DFT results

Q: What does r2SCAN meta-GGA give for a (42-1) slab of Cu2Ru3O8 [C2/m, No. 12] (top layer Cu, then Ru3O8)?
A: The outward displacement of the outermost Cu atoms relative to the slab centre is -0.16 Å.

Task: estimate the HSE06 hybrid DFT result for a (201) slab of Mg3ZnO4 [Cmmm, No. 65] (top layer Mg3ZnO4, then Mg3ZnO4, from the bulk band edges).
Answer: CBM depth below vacuum 0.78 eV

Task: estimate the HSE06 hybrid DFT result for Sr(Ag) in AgZn2GaSe4 [I-42m, No. 121].
Answer: ε(+/0) − E_v 1.82 eV and donor ionization energy (+/0) 0.02 eV

Task: estimate the r2SCAN meta-GGA result for a (001) slab of NdIrIn2 [Cmcm, No. 63] (top layer In, then NdIr).
Answer: surface formation energy 1.15 J/m²

Task: estimate the r2SCAN meta-GGA result for MnTaV2O8 [Cmmm, No. 65].
Answer: net spin moment 0.50 Bohr magnetons per atom

Q: What does r2SCAN+U give for a random alloy of Ti0.875V0.125O2 [P4_2/mnm, No. 136] (remark: The cell didn't keep the structure that is given, since the atoms of one kind of site moved 0.10 Å together, so its values are those of a distorted form)?
A: The cell volume per atom is 10.4 Å^3/atom.

Q: What does PBE0 give for the (C(Al)–Ge(Al)) defect complex in sapphire (alumina) (remark: C_Al–Ge_Al(-4) can rearrange into a lower defect; C_Al–Ge_Al(-4) has rearranged away from the named sites; the host may rearrange around C_Al–Ge_Al(-4); C_Al–Ge_Al(-4) may not be converged; the host may rearrange around C_Al(-3))?
A: The binding energy E_b (energy cost of separating the pair) for C(Al)³⁻ + Ge(Al)⁻ → (C(Al)-Ge(Al))⁴⁻ is 1.22 eV.

Q: What does r2SCAN meta-GGA give for the (110) surface of MgZn2S3 [Cmc21] (ending in MgZnS2 over Zn2S2)?
A: The outward displacement of the outermost S atoms relative to the slab centre is 0.12 Å, the outward displacement of the outermost Mg atoms relative to the slab centre is -0.35 Å and the outward displacement of the outermost Zn atoms relative to the slab centre is -0.44 Å.

Q: What does r2SCAN meta-GGA give for a dilute Bi solute in Ti2AlN MAX phase (remark: it replaces Al; with a chemical potential of -0.78 eV for the replaced atom)?
A: The enthalpy of dissolution of the solute from its elemental form is 0.21 eV.

Q: What does r2SCAN+rVV10 with HSE06 band edges give for N vacancy in C6H3N2SBr [P-1] (site 2i at 0.31 0.73 0.94, in equilibrium with the phases into which the crystal would decompose)?
A: The energy of formation for net charge +1 with the electron chemical potential at the VBM is 2.27 eV, the energy of formation for net charge 0 with the electron chemical potential at the VBM is 2.33 eV and the energy of formation for net charge -1 with the electron chemical potential at the VBM is 4.89 eV.

Q: What does r2SCAN+rVV10 give for a (111) slab of rock salt tin telluride (top layer a half layer of Sn, then Te)?
A: The half the trace of the surface stress tensor (tensile positive) is 0.3 N/m.

Task: estimate the r2SCAN meta-GGA result for the (100) surface of Ca4Ru2O9 [P21/c] (ending in half a plane of Ca over O and CaO, from the bulk band edges).
Answer: ionisation energy 3.01 eV